According to r2SCAN meta-GGA, the 193Ir Mössbauer spectrum of TiV2Ir (Ama2) has a ΔE_Q(Ir) of 0.42 mm/s, an EFG tensor eigenvalue V_zz for Ir of 2.72 ×10²¹ V/m² and an Ir-site field-gradient asymmetry parameter of 0.17.